DFT results

* Hf3Ti2C2N3 (R-3m, #166): r²SCAN electronic density of states near the Fermi level (within about 0.4 eV) 0.290 states/eV per atom
* NbW3S6Se2 (Imm2, #44): GFN1-xTB (tight binding) electronic density of states near the Fermi level (within about 0.4 eV) 0.435 states/eV per atom
* (100)-oriented LaIrAuGa2 surface (P4/nmm, #129), slab thickness = 6.4 Å: GGA-PBEsol electronic density of states near the Fermi level (within about 0.2 eV) 0.585 states/eV per atom
* MnCr2WO8 (Cmmm): r²SCAN (remark: not the ground state) electronic density of states near the Fermi level (within about 0.4 eV) 0.233 states/eV per atom, electron spin polarization in an energy window around E_F 96.34 %, largest atomic spin magnetic moment 2.928 μ_B
* TaRhCuGa (F-43m, #216): GGA-PBEsol (remark: doubtful: the gap is so narrow that the bands may be crossed or inverted) calculated minimum direct band gap 0.944 eV
* (100)-oriented SrCuZn2Ga surface (Imm2, #44), slab thickness = 8.5 Å: r²SCAN surface energy per unit area 0.95 J/m2
* In7GaSe8 (P3m1, #156), neutral In vacancy (site 7 of 7), 48 atoms/cell: HSE06+D3(BJ) (remark: doubtful) total spin moment m_s of the cell 0.500 μ_B, largest atomic spin magnetic moment 0.036 μ_B
* InGa2As3 (C2): HSE closest atom–atom distance 2.456 Å
* CaPt3P (C2/m, #12), neutral Ca vacancy, 30 atoms/cell: MS-PBEl electronic density of states near the Fermi level (within about 0.4 eV) 0.387 states/eV per atom
* Cd3S2Te (Fdd2, #43), S-site I (site 3 of 3), 1/8 substitution: LDA (remark: doubtful: it includes the strain energy of another functional's geometry) substitution energy E_sub 1.03 eV
* (100)-oriented ScZrIn surface (I4mm, #107), slab thickness = 6.6 Å: r²SCAN+D3(BJ) vacuum work function 3.40 eV
* U2Ir2In (P4/mbm): GGA-PBEsol formation energy -0.34 eV atom⁻¹
* (10-10)-oriented K2AlF6 surface (P-3m1, #164), slab thickness = 9.7 Å: SG4 (remark: doubtful: it includes the strain energy of another functional's geometry) surface energy per unit area 0.17 J/m2
* (100)-oriented Zr2N2O surface (I4/mmm, #139), slab thickness = 8.0 Å: r²SCAN+rVV10 electron affinity χ 2.30 eV
* GaAl2PAs2 (P3m1), Cd substituting for Ga (next to 1 As and 3 P), 1 in 8: r²SCAN calculated largest spacing between adjacent energy levels near the Fermi level 1.587 eV, calculated occupied-unoccupied gap 0.000 eV
* WCr3, (110) film, about 8 Å thick: HSE vacuum work function 4.84 eV